DFT results

GeAs2 (Pbam) by DFT (LDA) -> hole conductivity effective mass (directional harmonic mean) 0.344 m_e
Hf4Ta4Ga3Si (P2) by DFT-r2SCAN -> mean Ga–neighbor distance (10 nearest neighbors) 2.721 Å, mean Si–neighbor distance (10 nearest neighbors) 2.697 Å
TaCo5 (Cmmm), Zr dopant on a Ta site (ZrTa), 1 in 6 by DFT-r2SCAN -> lattice constant a 3.571 Å, lattice parameter b 11.02 Å, lattice parameter c 3.587 Å, ⟨d⟩ from the doped site to its 12 NNs 2.636 Å, lattice volume change on a per-atom basis 0.979 %
Tl2PbHfS4 (C2/c), neutral Hf-on-Pb antisite, 32-atom cell by r2SCAN+rVV10 (remark: doubtful: the moment doesn't fit the electron count, so bands are partly filled on this k-mesh) -> total magnetic moment per cell 1.333 Bohr magnetons, highest spin moment of any atom 0.309 Bohr magnetons
NaAlSe2(001) surface (C2/m), 5.6 Å film by DFT-HSE06 -> average nearest-neighbor distance ⟨dNN⟩ 2.435 Å, slab thickness between the outermost nuclei 4.359 Å, minimum nearest-neighbour distance 2.203 Å
MgSc2Si2 (P4/mbm), Nb dopant on a Sc site (NbSc), 1 in 12 by mBEEF (remark: doubtful: it includes the strain energy of another functional's geometry) -> substitution energy E_sub 1.13 eV
NbMo3Se4Te4 (P3m1) by r2SCAN+rVV10 -> density of electronic states g(E) within roughly 0.4 eV on either side of the Fermi level 0.309 states/eV per atom
MgMnVP2O8F2 (P-1), neutral vacant F site (Va_F), 30-atom cell by WC -> total magnetic moment per cell 13 Bohr magnetons, highest spin moment of any atom 4.440 Bohr magnetons
Ti2Nb2CN3(110) surface (P4mm), 6.5 Å film by DFT-HSE06 -> calculated band gap Eg 0.00 eV
HfRh2Zn (Fm-3m) by DFT-r2SCAN -> density of electronic states g(E) within roughly 0.4 eV on either side of the Fermi level 0.244 states/eV per atom
Nb8V2Mo(100) surface (C2/m), 22.6 Å film by DFT-HSE06 -> WF 4.06 eV
Y5NiSe4 (I4/m) by MACE-MPA-0 (machine-learned potential) -> lowest Γ-point phonon frequency excluding acoustic modes (imaginary reported as negative) 71.51 cm-1